Q: What does PBEsol on r2SCAN geometries give for a primary Si recoil in Si (Fd-3m) (one simulation of a primary knock-on atom with 4 bonds to silicon, 0 K cell of 144 atoms, launched with 13.1 eV roughly 3° off [111] and 3° from head-on toward a bonded neighbor, launch line passing 0.1 Å from the silicon atom 2.4 Å ahead) (remark: not checked against measurements)?
A: The trajectory's peak potential energy above that of the defect-free crystal is 9.12 eV.

Q: What does r2SCAN molecular dynamics give for a primary Si recoil in Si3N4 (β-Si3N4 form, 0 K, 182-atom system, one knock-on event transferring 74 eV to an atom with 4 bonded N neighbours, aimed 55° away from one and about 3° away from [-1010], initial line of flight missing the N site 3.2 Å ahead by 0.9 Å)?
A: The E_pot(t = 3.5 fs) − E_pot(perfect crystal) is 7.76 eV, the E_pot(t = 5.05 fs) − E_pot(perfect crystal) is 11.40 eV, the E_pot(t = 7.2 fs) − E_pot(perfect crystal) is 16.31 eV, the E_pot(t = 11.25 fs) − E_pot(perfect crystal) is 33.60 eV, the E_pot(t = 16.58 fs) − E_pot(perfect crystal) is 28.39 eV and the E_pot(t = 24.35 fs) − E_pot(perfect crystal) is 31.03 eV.

Task: estimate the RPBE on r2SCAN geometries result for a recoiling N atom in AlN (P63mc) (wurtzite structure, bonded to 4 Al, 192-atom cell at 0 K, kicked along [0.11 0.08 -0.19 -1], 10° from pointing at a bonded neighbour, on a line that passes 0.3 Å from the Al atom 1.9 Å ahead, one trajectory after a recoil of 51.4 eV) (remark: not checked against measurements).
Answer: trajectory's peak potential energy above that of the defect-free crystal 36.05 eV